Zn2CdMg3Te6 (Cm)
functional: PET-MAD-S 1.6 (machine-learned potential)
K_0: 39 GPa

MnCo2PtNi4 (P4/mmm)
functional: DFT-LDA
K_0: 231 GPa

Sn2Cu2PtCoZr2 (P-4m2)
functional: DFT (PBEsol)
K_0: 160 GPa

In5CoGd (P4/mmm)
functional: DFT (PBEsol)
K_0: 77 GPa

PbY2C (P63/mmc), lattice fixed to that of Y2SnC
functional: DFT (PBEsol)
K_0: 88 GPa

Pd3Ni3Ta2Mg4 (P4/mmm)
functional: r2SCAN meta-GGA
K_0: 122 GPa

Al2AgPd6 (Fmmm), lattice fixed to that of Pd6CuAl2
functional: r2SCAN meta-GGA
K_0: 211 GPa

rock-salt rubidium chloride
functional: SevenNet-0 (machine-learned potential)
K_0: 12 GPa
measured: bulk modulus = 15.6 GPa (rocksalt, 293 K)

FeRuSrO6 (P-31c)
functional: DFT (PBEsol)
remark: doubtful
K_0: 107 GPa

CsPbI3 (P4/mbm)
functional: PET-MAD-S 1.6 (machine-learned potential)
K_0: 16 GPa
measured: CsPbI3 (orthorhombic Pnma): bulk modulus = 27.7 GPa (298 K, synchrotron XRD)

ZnFe2Si (P4/mmm)
functional: DFT (PBEsol)
remark: doubtful
K_0: 205 GPa

In5C3N (P63mc)
functional: PET-MAD-S 1.6+D3(BJ) (machine-learned potential)
K_0: 110 GPa

Au4NbMg3 (P4/mmm)
functional: MACE-MPA-0 (machine-learned potential)
K_0: 92 GPa

Sn2CuBa (Cmcm)
functional: DFT (PBEsol)
K_0: 54 GPa

Al4Rh2Fe (I4/mmm)
functional: r2SCAN meta-GGA
K_0: 174 GPa

TiCr2NiO6 (R3)
functional: PET-OMat-S (machine-learned potential)
K_0: 188 GPa

Au3V (I4/mmm)
functional: DFT (PBEsol)
remark: not the ground state
K_0: 167 GPa

InCa8N4 (R-3m)
functional: PET-OMat-S (machine-learned potential)
K_0: 26 GPa

Nb3HfN2 (P4mm)
functional: DFT (PBEsol)
K_0: 220 GPa

NiCu2 (Cmcm)
functional: MACE-MPA-0 (machine-learned potential)
K_0: 150 GPa

Na2CsAs (R3m)
functional: MACE-MPA-0 (machine-learned potential)
K_0: 12 GPa

Hf4MgN5 (Immm), lattice fixed to that of MgTi4N5
functional: PET-MAD-S 1.6 (machine-learned potential)
K_0: 445 GPa

Rb3FeH6 (Fm-3m)
functional: DFT-LDA
K_0: 27 GPa

RbCs5As2 (P3m1)
functional: r2SCAN meta-GGA
K_0: 11 GPa

BAl3P3As (P3m1)
functional: MACE-MPA-0 (machine-learned potential)
K_0: 87 GPa

AlY3Mg2 (P-3m1)
functional: SevenNet-l3i5 (machine-learned potential)
K_0: 49 GPa

FeCu5 (Cmmm)
functional: DFT (PBEsol)
K_0: 168 GPa

Cd2MgSbBi (Cmc21)
functional: DFT (PBEsol)
K_0: 46 GPa

HfS2 (hafnium(IV) sulfide) (R-3m)
functional: DFT-LDA
K_0: 41 GPa
measured: HfS2 (P-3m1): bulk modulus = 31.9 GPa

RuCu8 (I4/mmm)
functional: MACE-MPA-0 (machine-learned potential)
K_0: 145 GPa

Rh12Mn2CrTi (I4/mmm)
functional: PET-OMat-S (machine-learned potential)
K_0: 162 GPa

SnCu4Pt3 (C2/m)
functional: PET-OMat-S (machine-learned potential)
K_0: 163 GPa